Computed values

## gaseous Au(PH3), name: (phosphine)gold
ωB97M-V//ωB97X-D3(BJ) results
Au 6s character of the excess-electron orbital in the relaxed anion: 92 %
H 1s character of the excess-electron orbital in the relaxed anion: 4 %
rms radius of the added electron's orbital at the anion equilibrium geometry: 2.1 Å